Simulation summary

| Crystal | Space group | Case | Theory | Remark | Result |
|---|---|---|---|---|---|
| rhombohedral S₂SeY₄ | R-3m | (11-20) surface, 3.8 Å thick | r²SCAN | - | γ_surf 1.1 J m⁻² |
| YInBi2 | P4/mmm | - | PET-OMat-S (machine-learned potential) | without LO-TO splitting | highest optical phonon frequency at Γ 140 cm-1 |
| monoclinic Br₃Ca₂Cl | Pm | Bi_Ca defect (next to 5 Br and 1 Cl), site fraction 1/8 | r2SCAN+rVV10 | doubtful: it includes the strain energy of another functional's geometry | substitutional energy 6.1 eV |
| GaB4As5 | Imm2 | (100) surface, 6.9 Å film | HISS | - | electron affinity χ 4.4 eV |